DFT results

According to PBEsol on r²SCAN+rVV10 geometries, the 6-cation-layer brookite TiO2(100) slab in vacuum (Miller indices referred to a 9.2 × 5.4 × 5.1 Å cell, NH substituted for O, 1 per 28 Å² surface cell on each side) (remark: not checked against measurements; these methods wrongly put other TiO2 phases below rutile) has an energy relative to the bulk rutile (P42/mnm) phase and free NH3 and H2O at 0 K of 433.8 meV per cation and a relative energy of the corresponding bulk phase (bulk rutile, P42/mnm, taken as zero) of -41.9 meV per cation.